DFT results

We ran r2SCAN+rVV10 on O3 Pt1 Zn1 (#148) and found that its bulk modulus K is 190 GPa.
When PZT 50/50 (Pb2ZrTiO6) (#107) is calculated with HSE06 with spin-orbit coupling where it matters, averaged at 300 K, the direction-averaged hole mass from HSE06 is 0.57 m0.
We ran Boltzmann equation in r2SCAN+rVV10 on As1 Cu1 Ge1 Te1 (#160) (remark: without scattering by electrons; metallic, and in good metals electrons carry most of the heat; the lattice part leaves out scattering by electrons, so may be too high) and found that its electronic part of the thermal conductivity (WF law, r2SCAN, 300 K) is 15.00 W/(m K), its r2SCAN Boltzmann-transport lattice thermal conductivity anisotropy (highest/lowest direction) at room temperature is 1.05, its smallest principal value of the lattice thermal conductivity tensor at room temperature from the Boltzmann transport equation with r²SCAN is 12.68 W/(m K) and its isotropic average of the lattice thermal conductivity tensor at room temperature (Boltzmann transport, r2SCAN meta-GGA) is 13.09 W/(m K).
When Zr2InN (P63/mmc) is calculated with linear response in r2SCAN, the λep (r2SCAN) is 0.41.
We ran HSE on As4 Be1 Sn2 Zn1 (#121) and found that its calculated energy band gap is 0.82 eV.
When CuHgInTe3 (Cm) is calculated with Boltzmann equation in r2SCAN (remark: without scattering by electrons), the r2SCAN Boltzmann-transport lattice thermal conductivity anisotropy (highest/lowest direction) at room temperature is 1.34, the smallest principal value of the lattice thermal conductivity tensor at room temperature from the Boltzmann transport equation with r²SCAN is 1.43 W/(m K) and the isotropic average of the lattice thermal conductivity tensor at room temperature (Boltzmann transport, r2SCAN meta-GGA) is 1.68 W/(m K).
When Ca6 Hf1 S8 (#225) (temperature: 300, mass of: Hf, mass: 40.0) is calculated with Boltzmann equation in r2SCAN, with Hf's mass set to 40, the wave-like tunneling fraction of the lattice thermal conductivity at room temperature from the Boltzmann transport equation in r2SCAN with the mass of one element altered is 5.47 %, the Γ_4ph/Γ_total of heat-carrying phonons at room temperature (r2SCAN, BTE, mass of one element changed) is 6.2 %, the phonon mean free path at 50% cumulative lattice thermal conductivity at room temperature (BTE, r2SCAN, one element's mass changed) is 34.6 nm, the a-axis lattice thermal conductivity κ_lat at room temperature with mass substitution on one element (r2SCAN, phonon BTE) is 5.87 W/(m K), the r2SCAN lattice thermal conductivity κ_lat in the b direction at room temperature from the Boltzmann transport equation with one element's mass altered is 5.87 W/(m K) and the κph ∥ c (300 K, phonon BTE, DFT-r2SCAN, modified mass for one element) is 5.87 W/(m K).
When an Al1 Cs2 F6 In1(111) slab (#225) is calculated with r²SCAN (remark: perhaps lowered by a distortion), the surface energy γ is 0.47 J/m2.
When Magnéli phase V5O9 (#2) is calculated with r²SCAN, the total magnetic moment per atom is 0.50 μB per atom.
We ran HSE on Ag1 As2 In3 Te2 (#115) and found that its calculated energy band gap is 0.36 eV.
When Cu2 Se1 Sn1 Te3 Zn1 (#8) is calculated with r2SCAN+rVV10, the light transmittance τv of a layer of thickness 10 nm under daylight illumination is 53 %, the plasmonic FOM (−Re ε/Im ε) at 633 nm is 0.00, the power reflection coefficient at 633 nm is 28 %, the reflectance difference between polarizations at 633 nm is 1 points, the average interband ε2 from 800 to 2500 nm is 6.4 and the mean absorption cross section per unit volume of a small sphere in water at wavelengths from 700 to 1350 nm is 4.4 μm² per μm³.
When Ag2 Li2 Sr1 (#123) is calculated with GGA-PBEsol, the formation energy is -0.19 eV/atom.
We ran r2SCAN+rVV10 on the (100) surface of Sb2S3 (Pnma) and found that its valence band maximum below the vacuum level is 5.70 eV.
When Hf2 N2 Ti1 (#166) is calculated with r²SCAN, the formation energy is -1.57 eV/atom.
We ran an independent-particle absorption spectrum (r2SCAN, shifted to HSE06's gap) on cubic scandium oxide (gap: HSE06, wavelength: 589, thickness: 500) and found that its calculated absorption onset offset E_onset − Eg is 0.56 eV, its n(589 nm) is 2.01 and its optical birefringence at 589 nm is 0.000. Measurements on it find a refractive index of 1.994 (at 589 nm).
We ran r2SCAN+rVV10 on a Cu2 In2 S1 Te3(110) slab (#5) (remark: may be polar) and found that its surface energy γ is 0.62 J/m2.